Simulation summary

[r2SCAN] hexagonal GaCu2Zr (space group No. 194): E_f = -0.37 eV per atom
[SevenNet-0 (machine-learned potential)] orthorhombic MoMn3 (space group No. 71) (remark: doubtful: it relaxed to a cell whose proportions differ from the given one's by over 8%): E_f = -0.02 eV per atom
[optPBE-vdW] tetragonal Nb3Ta2HfC6 (space group No. 123): E_f = -0.74 eV per atom
[r2SCAN] monoclinic GaInAu2Se2Te2 (space group No. 5): E_f = -0.32 eV per atom
[LDA] rhombohedral W2CGe (space group No. 160) (remark: doubtful: it includes the strain energy of another functional's geometry): E_f = 0.11 eV per atom
[r2SCAN] tetragonal AlZn3Ni4 (space group No. 139): E_f = -0.36 eV per atom
[r2SCAN] tetragonal Sc2Mg2N2SO (space group No. 139): E_f = -1.97 eV per atom
[LDA] tetragonal AgBS2 (space group No. 122): E_f = -0.36 eV per atom
[TM] tetragonal GaZnLa2 (space group No. 123): E_f = -0.43 eV per atom
[r2SCAN] tetragonal Ca4AsBiO (space group No. 107): E_f = -1.84 eV per atom
[r2SCAN] monoclinic VCa2O3 (space group No. 12): E_f = -2.87 eV per atom
[HSE06+D3(BJ)] monoclinic Pt3TeS5 (space group No. 8): E_f = -0.50 eV per atom
[PBEsol] orthorhombic AlCuLa2 (space group No. 25): E_f = -0.20 eV per atom
[HSE06] tetragonal Al2In2ScZr3 (space group No. 107): E_f = -0.47 eV per atom
[PBEsol] Y2CuSn (space group P4/mmm): E_f = -0.45 eV per atom
[r2SCAN] YCo2P2 (space group I4/mmm): E_f = -1.05 eV per atom
[r2SCAN] orthorhombic Ga2B3As3Sb2 (space group No. 44): E_f = 0.06 eV per atom
[r2SCAN] Zn6S5Se (space group R3m): E_f = -0.96 eV per atom
[AM05] monoclinic GaB4As5 (space group No. 8) (remark: doubtful: it includes the strain energy of another functional's geometry): E_f = 0.01 eV per atom
[PBEsol] tetragonal AlPtRhTi (space group No. 119): E_f = -1.01 eV per atom
[r2SCAN] HgZn2Te3 (space group Imm2): E_f = -0.44 eV per atom
[PBEsol] Ca4N2ClI (space group R-3m): E_f = -1.51 eV per atom
[PET-OMat-S (machine-learned potential)] tetragonal InSrK2 (space group No. 123): E_f = 0.10 eV per atom
[r2SCAN] Ba2IrBiO6 (space group P-1) (remark: doubtful): E_f = -1.90 eV per atom